Simulation summary

Calculations on CsKLi2Se2 (P4mm, No. 99) with MACE-MPA-0 (machine-learned potential) yield a bulk modulus of 15 GPa.
With HSE06, we obtain for BaCdCu2P2 (P-3m1, No. 164) a bulk modulus of 76 GPa.
With SevenNet-l3i5 (machine-learned potential), we obtain for TiTaAl4 (Amm2) a bulk modulus of 126 GPa.
Calculations on SrCaNBr (R-3m, No. 166) with PET-OMAD-S+D3(BJ) (machine-learned potential) yield a bulk modulus of 59 GPa.
With PBEsol, we obtain for Cs2AgBr (P4/mmm, No. 123) a bulk modulus of 13 GPa.
Calculations on Mg2Si2P3Sb (C2) with PBEsol yield a bulk modulus of 65 GPa.
With PBEsol, we obtain for Mg6Ag2Pd (P-3m1) a bulk modulus of 60 GPa.
Calculations on Ca2Os2SiGeC (Cm, No. 8) with PBEsol yield a bulk modulus of 104 GPa.
With rVV10, we obtain for MgSnGe2O6 (R3, No. 146) a bulk modulus of 64 GPa.
With PBEsol, we obtain for BaLa2Se4 (Fd-3m, No. 227) a bulk modulus of 42 GPa.
Calculations on LuCoSi (P4/nmm) with HISS yield a bulk modulus of 118 GPa.
With PET-OMat-S (machine-learned potential), we obtain for HgCdSn2Sb4 (I-4, No. 82) a bulk modulus of 37 GPa.
With PET-OMat-S (machine-learned potential), we obtain for Hg4MgSe2Te3 (Imm2, No. 44) a bulk modulus of 36 GPa.
Calculations on Fr2CsK3Cl6 (C2/m, No. 12) with PET-MAD-S 1.6+D3(BJ) (machine-learned potential) yield a bulk modulus of 17 GPa.
Calculations on LaAgAl6 (P4/mmm, No. 123) with PBEsol yield a bulk modulus of 79 GPa.
With HSE06, we obtain for NbV2C (Cmcm, No. 63) a bulk modulus of 272 GPa.